Q: What does r²SCAN+U give for monoclinic Tl2VO4 (P2_1/m, monoclinic)?
A: The modulus of elasticity in shear is 16 GPa and the Young's modulus is 45 GPa.

Q: What does r²SCAN+rVV10 give for trigonal Pt2AuIn3Sn3 (P3m1, trigonal)?
A: The modulus of elasticity in shear is 30 GPa and the Young's modulus is 81 GPa.